HSE06 under pressure (with r2SCAN+rVV10's cells and pressures) predicts that Li2O (lithium oxide) (Fm-3m, No. 225) has a HSE06 volume deformation potential of the minimum direct band gap of -8.27 eV.